Calculated properties

Q: What does r2SCAN meta-GGA give for Cu1 Ni1 Rh1 Ti1 (No. 47)?
A: The absolute value of eQV_zz/h at the nickel nucleus is 14.3 MHz, the highest nuclear quadrupole resonance frequency of nickel is 7.89 MHz, the electric field gradient Vzz at Rh is -11.0 ×10²¹ V/m², the quadrupole asymmetry parameter for rhodium is 0.09, the electric field gradient Vzz at Cu is 2.78 ×10²¹ V/m² and the quadrupole asymmetry parameter for copper is 0.68.

Q: What does r2SCAN meta-GGA give for YPd2In2 (P21/m)?
A: The In 5p electron count per atom (filled states) is 2.2 and the centre of gravity of the occupied In 5p states with respect to the Fermi energy is -2.78 eV.

Task: estimate the r2SCAN meta-GGA result for Au1 Ca4 Cu1 (No. 15).
Answer: spectral width of the hyperbolic regime 0.00 eV and mean imaginary part of the interband dielectric function from 800 to 2500 nm 35

Q: What does r2SCAN meta-GGA give for Mg2AuAl (P63/mmc)?
A: The Fermi-level DOS including spin-orbit effects is 0.22 per eV per atom.

Q: What does r2SCAN meta-GGA give for As1 Ga1 Y2 (No. 63)?
A: The electric field gradient Vzz at Ga is -4.78 ×10²¹ V/m², the quadrupole asymmetry parameter for gallium is 0.37, the absolute value of eQV_zz/h at the gallium nucleus is 19.8 MHz, the highest nuclear quadrupole resonance frequency of gallium is 10.1 MHz, the electric field gradient Vzz at As is -3.08 ×10²¹ V/m² and the quadrupole asymmetry parameter for arsenic is 0.32.

Task: estimate the r2SCAN meta-GGA result for Fe4 Mo1 Ni1 (No. 216).
Answer: real part of the dielectric constant at a wavelength of 633 nm -0.29 and absorptive part ε2 of the complex permittivity for 633 nm light 28

Task: estimate the r2SCAN meta-GGA result for Ba2 F1 N1 (No. 166).
Answer: mean Bader atomic volume of barium 27.1 Å3, mean Bader atomic volume of nitrogen 20.5 Å3 and mean Bader atomic volume of fluorine 17.1 Å3

Q: What does r2SCAN+rVV10 give for (C4H4N2)(C2I2F4) (P-1)?
A: The mean Bader effective charge QB of C is 0.76 e, the mean Bader effective charge QB of H is 0.09 e, the mean Bader effective charge QB of N is -1.28 e, the mean Bader effective charge QB of I is 0.20 e and the mean Bader effective charge QB of F is -0.69 e.

Task: estimate the r2SCAN meta-GGA result for Al1 Hf1 Pd5 (No. 123).
Answer: unscreened free-carrier plasma energy ħω_p 4.19 eV, minimum unscreened ħω_p over polarizations 3.66 eV, interband transition threshold 0.57 eV, solar-weighted absorptance of an optically thick sample 48 %, visible light transmittance of a 10 nm film 12 % and spectral width of the hyperbolic regime 0.00 eV

Task: estimate the r2SCAN+rVV10 result for Mg1 Te1 (No. 83).
Answer: closest Mg–Te contact distance 2.76 angstrom

Task: estimate the r2SCAN+rVV10 result for Br6 Fr5 K1 (No. 12).
Answer: closest K–Br contact distance 3.38 angstrom and closest Fr–Br contact distance 3.62 angstrom

Q: What does HSE06 hybrid DFT give for I4 Rb1 U1 (No. 12)?
A: The theoretical direct gap Eg^dir is 2.12 eV.

Task: estimate the r2SCAN meta-GGA result for VCr4Ga (C2/m).
Answer: absolute value of eQV_zz/h at the gallium nucleus 14.5 MHz and highest nuclear quadrupole resonance frequency of gallium 7.62 MHz

Task: estimate the r2SCAN meta-GGA result for Ag3 Ba1 Sn1 (No. 107).
Answer: formation energy from the elements -0.3 eV/atom

Task: estimate the r2SCAN meta-GGA result for Co4 Ga2 Nb3 (No. 164).
Answer: electric field gradient Vzz at Ga -1.11 ×10²¹ V/m², quadrupole asymmetry parameter for gallium 0.00, absolute value of eQV_zz/h at the gallium nucleus 4.60 MHz and highest nuclear quadrupole resonance frequency of gallium 2.30 MHz

Task: estimate the r2SCAN shifted to the HSE06 gap result for F6 Li1 Ta1 (No. 148).
Answer: refractive index in the long-wavelength limit 1.49, high-frequency relative permittivity 2.22, real part of the complex refractive index at 589 nm 1.50, optical anisotropy Δn in the long-wavelength limit 0.000, birefringence Δn at 589 nm 0.000 and Abbe number Vd 68

Q: What does r2SCAN+rVV10 give for BaSnP2 (I-42d)?
A: The mean Bader atomic volume of barium is 28.5 Å3, the mean Bader atomic volume of tin is 21.9 Å3 and the mean Bader atomic volume of phosphorus is 32.3 Å3.

Task: estimate the r2SCAN meta-GGA result for ScNi6Si4 (P-6m2).
Answer: shear elastic modulus 78.5 GPa, tensile modulus 207 GPa, Poisson ratio 0.32, density 6.39 g cm⁻³, bulk modulus of elasticity 192 GPa and universal anisotropy index A^U 0.11

Task: estimate the r2SCAN+rVV10 result for Rb2 Se2 Te1 (No. 44).
Answer: closest Te–Se contact distance 2.81 angstrom and closest Rb–Se contact distance 3.50 angstrom

Q: What does r2SCAN+U give for Fe1 Ga3 La4 O12 (No. 2)?
A: The linear pressure coefficient of Eg is -3.0 meV/GPa, the theoretical band gap volume deformation potential is 0.53 eV, the logarithmic volume derivative of the magnetic moment is 0.03 and the bulk modulus of elasticity is 177 GPa.

Q: What does r2SCAN+rVV10 give for C10H12N2NiO6S2 (No. 2)?
A: The closest H–O contact distance is 0.98 angstrom, the closest H–C contact distance is 1.08 angstrom, the closest N–C contact distance is 1.34 angstrom, the closest C–C contact distance is 1.38 angstrom, the closest O–S contact distance is 1.52 angstrom and the closest N–Ni contact distance is 2.05 angstrom.

Q: What does r2SCAN meta-GGA give for Ba1 F4 Li1 (No. 2)?
A: The electron mass 10° off the [1−10] direction is 9.3 m_e and the electron mass 13° off the [11−1] direction is 45 m_e.

Q: What does r2SCAN meta-GGA give for O14 Pu3 Rb2 Se2 (No. 2)?
A: The Pu spin moment magnitude (with SOC) is 1.54 μ_B and the total spin magnetic moment with spin-orbit coupling is 5.61 μB per formula unit.

Q: What does r2SCAN meta-GGA give for Ce1 F12 Rb2 Zn3 (No. 166)?
A: The energy offset between the first and second valence bands is 0.90 eV.

Task: estimate the r2SCAN meta-GGA result for O5 P1 Sb1 (No. 19).
Answer: electric field gradient Vzz at Sb 10.6 ×10²¹ V/m², quadrupole asymmetry parameter for antimony 0.52, absolute value of eQV_zz/h at the antimony nucleus 139 MHz, highest nuclear quadrupole resonance frequency of antimony 39.7 MHz, electric field gradient Vzz at P 0.95 ×10²¹ V/m² and quadrupole asymmetry parameter for phosphorus 0.36

Task: estimate the r2SCAN meta-GGA result for Ti2Zn (Cmcm).
Answer: mean Bader effective charge QB of Ti 0.65 e and mean Bader effective charge QB of Zn -1.29 e

Task: estimate the r2SCAN meta-GGA result for Ag1 Ni1 Sc2 (No. 123).
Answer: ρλ along the worst axis 9.21 ×10⁻¹⁶ Ω m²

Q: What does r2SCAN meta-GGA give for O5 Po1 Sr1 Zn1 (No. 15)?
A: The electron effective mass for density of states calculations is 0.37 m_e, the CB effective density of states at 300 K is 5.6e+18 cm⁻³, the gap to the next-higher conduction band is 1.81 eV, the effective mass (holes) is 2.7 m_e, the m*_DOS,h is 7.1 m_e and the effective valence band density of states (300 K) is 4.8e+20 cm⁻³.

Q: What does r2SCAN+rVV10 give for Bi1 I6 Na2 Tl1 (No. 146)?
A: The V/N is 41 Å³/atom.

Q: What does r2SCAN+U give for Ba1 Ce1 Fe1 O6 Sr1 (No. 216)?
A: The V/N is 14 Å³/atom.

Q: What does r2SCAN meta-GGA give for Fe3 N1 (No. 20)?
A: The mean Bader atomic volume of iron is 11.0 Å3 and the mean Bader atomic volume of nitrogen is 8.9 Å3.

Task: estimate the r2SCAN meta-GGA result for B6 Co2 Ni1 Y2 (No. 65).
Answer: ρλ along the worst axis 22.0 ×10⁻¹⁶ Ω m²